Computed values

monoclinic GeSbTe$_{3}$ [C2/m, #12] / TASK / density of states within about 0.4 eV of the Fermi level: 0.318 states/eV per atom
tetragonal CaMgNiGe$_{2}$ [I-4m2, #119], Sr dopant on a Ca site, 1 out of 5 / WC / density of states within about 0.4 eV of the Fermi level: 0.506 states/eV per atom